DFT results

bare h-La2O3(0001), C atom (in C3H9Si; bonded to 3 H and Si; one of 3 alike) of reacted SiHMe3 (split into C3H9Si (on O) and H (on La)), surface coverage 0.83 nm⁻² / HSE06 ΔSCF on r2SCAN+rVV10 geometries (remark: not checked against measurements; other products may be lower; a little less sure, as it converged slowly) / core-level C 1s binding-energy shift (relative to C bonded to 3 H and Si in gaseous SiHMe3): -0.96 eV
4H-carborundum, vacancy–As defect pair (v_Si–As_Si), 4H polytype, charge -3, on the Si site with 4 C at 1.88 to 1.89 Å and the Si site with 4 C at 1.89 to 1.90 Å, atom: C with 2 Si at 1.79 Å and 1 As at 1.82 Å, 1.8 Å from the defect / HSE06 ΔSCF on r2SCAN geometries (remark: such values missed their lab check) / ΔE_B(C 1s) relative to the same site in the perfect lattice: -2.12 eV / C 1s binding energy minus its site-averaged value in the defect-free lattice: -2.14 eV
hydroxylated monoclinic HfO2(-111), with 2.3 terminal OH and 2.3 bridging OH per nm², C atom (bonded to H and 2 C; one of 4 alike) of intact adsorbed benzotriazole, coverage 0.76 per nm² / HSE06 ΔSCF on r2SCAN+rVV10 geometries (remark: not checked against measurements) / core-level C 1s binding-energy shift (relative to C bonded to H and 2 C in gaseous benzotriazole, a mean over 4 such atoms): -0.20 eV
uncovered, distorted (100) face of TaN in its cubic phase, C atom (bonded to H, 2 C and Mg, and to Ta of the surface; C-C 1.42 to 1.43 Å, C-Mg 2.38 Å, C-surface Ta 2.81 Å) of intact adsorbed MgCp2, surface coverage 0.65 nm⁻² / RPBE ΔSCF on r2SCAN+rVV10 geometries (remark: not checked against measurements; the thin slab distorts; the surface is metastable, as it has a lower form; partly dissociated, with a bond stretched by over 18%; the slab is probably too thin, so it may be 0.4 eV off) / core-level C 1s binding-energy shift (relative to C bonded to H, 2 C and Mg in gaseous MgCp2, after adding the adsorbate-free surface's work function): -1.65 eV
(0001) surface of ruthenium with every fcc hollow occupied by one hydrogen atom, C atom (in C12H31MoN4, which has no bond to the surface; bonded to 3 H and N; C-N 1.48 Å; one of 3 alike) of reacted Mo(NtBu)2(NMe2)2 (turned into C12H31MoN4 (with H from the slab, with no bond to the surface)), surface coverage 0.63 nm⁻² / RPBE ΔSCF on r2SCAN+rVV10 geometries (remark: not checked against measurements; other products may be lower; a charge-transfer final state, so the main line may lie higher) / core-level C 1s binding-energy shift (relative to C bonded to 3 H and N in gaseous Mo(NtBu)2(NMe2)2, after adding the adsorbate-free surface's work function): 0.72 eV
amorphous Si3N4 with 4.3 NH2 and 4.3 NH per nm², C atom (in C11H20O2; bonded to H and 2 C) of reacted 2,2,6,6-tetramethyl-3,5-heptanedione (enol) (inserted into a surface Si-N bond), coverage 0.43 per nm² / r2SCAN ΔSCF on r2SCAN+rVV10 geometries (remark: not checked against measurements; one small patch, and a learned potential made the glass; the surface is metastable, as it has a lower form; other products may be lower) / core-level C 1s binding-energy shift (relative to C bonded to H and 2 C in gaseous Hthd): -1.76 eV / initial-state part of the C 1s shift (relative to C bonded to H and 2 C in gaseous Hthd): -0.73 eV / final-state (screening) part of the C 1s shift (relative to C bonded to H and 2 C in gaseous Hthd): -1.03 eV
Ir(111), with a quarter layer of O in fcc hollows (2×2), C atom (in C4H11NSi; bonded to 3 H and C; one of 2 alike) of reacted SiH3(NEt2) (split into C4H11NSi (on Ir and O), OH (with O from the slab, with no bond to the surface) and H (on Ir)), coverage 0.98 per nm² / r2SCAN ΔSCF on r2SCAN+rVV10 geometries (remark: not checked against measurements; other products may be lower; the hole is probably overscreened in this small cell) / core-level C 1s binding-energy shift (relative to C bonded to 3 H and C in gaseous SiH3(NEt2), after adding the adsorbate-free surface's work function): -0.17 eV / final-state (screening) part of the C 1s shift (relative to C bonded to 3 H and C in gaseous SiH3(NEt2), after adding the adsorbate-free surface's work function): -1.46 eV
pristine Al(111), C atom (bonded to 3 H and C; one of 4 alike) of intact adsorbed Si(OEt)4, surface coverage 0.91 nm⁻² / r2SCAN ΔSCF on r2SCAN+rVV10 geometries (remark: not checked against measurements; the hole is probably overscreened in this small cell; a charge-transfer final state, so the main line may lie higher) / core-level C 1s binding-energy shift (relative to C bonded to 3 H and C in gaseous Si(OEt)4, after adding the adsorbate-free surface's work function): 0.11 eV / final-state (screening) part of the C 1s shift (relative to C bonded to 3 H and C in gaseous Si(OEt)4, after adding the adsorbate-free surface's work function): -1.14 eV
pristine Pd(111), C atom (bonded to H and 2 C, and to Pd of the surface; one of 3 alike) of intact adsorbed pyridine, surface coverage 0.95 nm⁻² / PBEsol ΔSCF on r2SCAN+rVV10 geometries (remark: not checked against measurements) / core-level C 1s binding-energy shift (relative to C bonded to H and 2 C in gaseous pyridine, a mean over 3 such atoms, after adding the adsorbate-free surface's work function): -1.22 eV
α-cristobalite SiO2(101) with 4.9 single silanols per nm², C atom (bonded to 2 H, O and C; one of 4 alike) of intact adsorbed Ti(OEt)4, coverage 0.61 per nm² / PBEsol ΔSCF on r2SCAN+rVV10 geometries (remark: not checked against measurements) / core-level C 1s binding-energy shift (relative to C bonded to 2 H, O and C in gaseous Ti(OEt)4): -0.42 eV
SiO2 on 4H-SiC(1-100), C atom (bonded to 4 Si at 1.87 to 1.89 Å; 3.2 Å from the defect's centre; 3.7 Å into the 4H-SiC from the interface) at a C vacancy (charge 0; 5.6 Å into the 4H-SiC from the interface) in a stack / PBEsol ΔSCF on HSE06 geometries (remark: atoms' shifts narrowly missed their lab check; one small model of the interface) / C 1s core-level shift relative to the same atom in the defect-free structure: -0.19 eV / initial-state component of the C 1s CLS vs. the same atom in the defect-free cell: -0.13 eV / final-state term of ΔE_B(C 1s) relative to the same atom in the defect-free model: -0.06 eV
clean AlN(10-10), C atom (bonded to 2 F, and to N and Al of the surface) of intact adsorbed CF2, surface coverage 1.08 nm⁻² / HSE06 ΔSCF on r2SCAN+rVV10 geometries (remark: not checked against measurements; at best metastable, as a reacted form is lower) / C 1s CLS relative to C coordinated to 2 F in an isolated CF2 molecule: -5.25 eV